Calculated properties

1. tetragonal FeSb2O6 (P4_2/mnm, no. 136): DFT (r2SCAN) density ρ 6.36 g/cc, decomposition energy (negative if stable) 16 meV per atom, energy of cohesion 4.53 eV/atom, total DOS at the Fermi energy 0.18 per eV per atom